formula & system & method & remark & vacuum level at the polarization's positive face minus that at its negative face [eV] \\
\hline
free-standing (101) slab of polar orthorhombic (Pca21) HfO2 with 8 cation layers & polar axis c, with 1 × (F⁻ added on the positive face and H⁺ added on the negative face) per 36 Å² cell & LDA on r2SCAN+rVV10 geometries & not checked against measurements; sensitive to the arrangement of H & 0.83 \\
free-standing (011) slab of polar orthorhombic (Pca21) Hf0.5Zr0.5O2 with 8 cation layers & polar axis c, Hf and Zr in alternate planes, with 1 NH3 taken up on each face per 37 Å² cell & PBEsol on r2SCAN+rVV10 geometries & not checked against measurements; it may have no barrier to the lower form; sensitive to the arrangement of H; only metastable & -1.91 \\
free-standing (001) slab of polar orthorhombic (Pca21) ZrO2 with 6 cation layers & polar axis c, with 3 H2O taken up on each face and 1 × (H⁺ taken off on the positive face and H⁺ added on the negative face) per 27 Å² cell & r2SCAN+rVV10 & not checked against measurements; some molecules are loosely bound and turn easily; sensitive to the arrangement of H & 0.89 \\